CH adsorbed on Al/Co-terminated CoAl(110) precovered with 3.3 Al(CH3) per nm² (0.91 nm² cell) was studied in optB88-vdW//rev-vdW-DF2 (remark: the same calculation in rev-vdW-DF2 missed its lab check on clean surfaces), where its formation energy relative to CH$_{4}$(g) and H$_{2}$(g) equals 0.94 eV and its adsorption energy penalty vs. the clean surface (positive = weaker binding) equals 0.01 eV. Within rev-vdW-DF2, an adsorbed Re2 cluster on fully H-capped 4H-SiC(0001) (one Si–H bond per top-layer Si) (lowest form found, including any reaction with the surface) (remark: the same calculation in r2SCAN+rVV10 missed its lab check; it reacts with the surface, and a lower structure may well be missing) is found to have a −E$_{form}$ per atom of the adsorbed cluster, relative to isolated adatoms (positive = stable) of 1.23 eV, a formation energy per atom relative to the bulk metal of 3.58 eV and an E$_{b}$/n relative to isolated gas-phase atoms (positive = bound) of 4.50 eV. an isolated slab of 6 cation layers cleaved from bulk rutile TiO$_{2}$ (P42/mnm) along the (110) plane (2×1 cell, bare, doped with 2 Sm for Ti and 1 O vacancy per 38 Å² cell, dopants in the second cation layer) was studied in r²SCAN+rVV10 (remark: this method missed its lab check), where its ΔE$_{seg}$ from the slab center, negative if favorable equals -0.225 eV per Sm. selenium-doped β-Ga$_{2}$O$_{3}$ (C2/m) at a doping level of 6.3×10²⁰ cm⁻³ (1.11% of the oxygen sites) (periodic array of neutral dopants, site beside 3 Ga (1 of them tetrahedral), at the undoped r2SCAN lattice, no spin-orbit coupling) was studied in r2SCAN (remark: not checked against measurements), where its calculated Se p gap-level centroid, E − E$_{VBM}$ equals 0.66 eV, its calculated lowest energy of the Se-derived p level in the gap, relative to the valence band maximum equals 0.55 eV, its calculated selenium p gap-level top above the VBM equals 0.76 eV, its occupancy of the Se p level in the band gap equals 100 % and its Se share of the in-gap Se p level equals 35 %. Within TASK on r²SCAN geometries, MgZnO2 (Pmc21) with Zr on 12.5% of the Zn sites (2.6×10²¹ cm⁻³) (ordered alloy, periodic array of neutral dopants, at the undoped r2SCAN lattice, no spin-orbit coupling) (remark: not checked against measurements; the host is distorted throughout the cell; one dopant per cell can't show mixed charge states) is found to have a number of delocalized host-band carriers per dopant atom of 0.00. a shorted capacitor of wurtzite Al0.75Y0.25N (0001) between Co(0001) electrodes (8 cation planes thick, ordered alloy with zigzag chains of the rarer cation, hcp Co strained to fit the film, abrupt single-domain model) was studied in LDA on r²SCAN+rVV10 geometries (remark: the same calculation in HSE06 missed its lab check), where its electron barrier height for polarization directed away from the interface equals 1.17 eV, its electron injection barrier at the electrode to which the polarization points equals 1.41 eV, its E$_{F}$ − E$_{V}$ at the interface that the polarisation points away from equals 1.61 eV and its E$_{F}$ − E$_{V}$ at the interface that the polarisation points towards equals 1.37 eV. An O atom (neighbours Ga at 1.78 Å (which has 4 O), In at 2.12 Å (6 O), In at 2.22 Å (6 O)) in amorphous In-Ga oxide (In:Ga = 1:2) (defect-free, quenched sample 8, 1 eV broadening, energy scale calibrated to ZnO's measured peak) was studied in r²SCAN with a full core hole (remark: such values missed their lab check; a learned potential made the glass), where its leading-edge position of the O K-edge XAS at σ$_{abs}$ = 0.25 Mb equals 531.43 eV, its O K-edge XAS intensity-weighted average energy (IWAE, 528–548 eV) equals 538.45 eV, its O K-edge XAS peak position (1st of 3 peaks) equals 534.0 eV, its O K-edge absorption peak energy (2nd of 3 peaks) equals 536.6 eV and its E$_{peak}$ (O K-edge absorption, peak 3 of 3) equals 545.1 eV. a shorted capacitor of monoclinic (P21/c) Hf0.5Zr0.5O2 (001) between RuAl(110) electrodes (8 cation planes thick, ordered alloy, clamped to the polar phase's lattice, twofold axis a along the polar phase's long axis, CsCl-type RuAl strained to fit the film, abrupt single-domain model, planes counted from an interface, mean of both sides) was studied in r²SCAN+rVV10 (remark: not checked against measurements), where its N(E$_{F}$) in cation plane 1 equals 0.072 per eV per cation, its N(E$_{F}$) in cation plane 2 equals 0.0032 per eV per cation, its N(E$_{F}$) in cation plane 3 equals 0.00022 per eV per cation and its N(E$_{F}$) in cation plane 4 equals 9.7e-06 per eV per cation. Within HISS, a near-interface V_Ga at the Al$_{2}$O$_{3}$/In$_{0.5}$Ga$_{0.5}$As(001) interface, As-terminated (8.3 Å into the In0.5Ga0.5As from interface 1, the upper As-terminated (001) face of In0.5Ga0.5As against Al2O3, at a site bonded to 4 As) (remark: one site in one model; not converged with the cell's size; a broken-symmetry spin state; the same calculation in HSE06 missed its lab check) is found to have a spacing of the (q/q−1) and (q+1/q) charge transition levels, U_eff = ε(q/q−1) − ε(q+1/q), at q = -2 of 0.37 eV. Within LAK ΔSCF on r²SCAN geometries, an added N atom (bonded to 3 Mo at 2.08 to 2.26 Å and 2 Hf at 2.20 to 2.24 Å; 1.4 Å outside the electrode's outer plane) at N on O's site (1.4 Å outside the electrode's outer plane) in a stack of Mo(110)/m-HfO$_{2}$(010)/Mo(110) MIM stack (remark: atoms' shifts narrowly missed their lab check; one small model of the interface; the oxide's binding energies are probably too high) is found to have a N 1s XPS peak position in binding energy (E$_{F}$ = 0, calibrated to one measured peak) of 396.69 eV. Hacac adsorbed on Al/Cu-terminated η2-CuAl(001) (axes b < c < a) (Hacac: acetylacetone (enol)) was studied in optB88-vdW//rev-vdW-DF2 (remark: the same calculation in rev-vdW-DF2 missed its lab check on binding energies), where its harmonic Gibbs free energy of adsorption at 10 Pa and 200 °C equals -1.09 eV, its harmonic Gibbs free energy of adsorption at 10 Pa and 300 °C equals -0.78 eV and its harmonic Gibbs free energy of adsorption at 10 Pa and 400 °C equals -0.47 eV. Within harmonic transition-state theory on r²SCAN+rVV10//rev-vdW-DF2, the reaction Hf(HI)(NH)I3* → Hf(NH)I3* + HI* on Hf/N-terminated HfN(100) (remark: the same calculation in rev-vdW-DF2 missed its lab check on barriers; freeing the products takes more than this barrier; a reactant or product has no intact minimum) is found to have a decadic logarithm of the forward rate coefficient in s⁻¹ at 200 °C of 10.0, a decadic logarithm of the forward rate coefficient in s⁻¹ at 300 °C of 10.5 and a decadic logarithm of the forward rate coefficient in s⁻¹ at 400 °C of 10.8.